Computed values

We ran DFT (r2SCAN) on V_N⁰ (site 1 of 3) in Al5BN3As3 [P3m1] (cell size N_atoms = 48) and found that its N(E) within ~0.4 eV of E_F is 0.120 states/eV per atom.
When S_O in Zr6NO [R32] (site fraction 1/4) is calculated with vdW-DF3-opt2, the N(E) within ~0.4 eV of E_F is 0.750 states/eV per atom.
We ran DFT (PBEsol) on Hf_V in paramontroseite VO2 (site fraction 1/8) and found that its N(E) within ~0.4 eV of E_F is 0.515 states/eV per atom, its near-E_F spin polarization is 91.56 %, its net spin magnetic moment per cell is 7 Bohr magnetons and its largest local spin magnetic moment μ_spin is 0.896 Bohr magnetons.
When Ir3Pt [C2/m] is calculated with hybrid DFT (HSE06), the N(E) within ~0.4 eV of E_F is 0.812 states/eV per atom.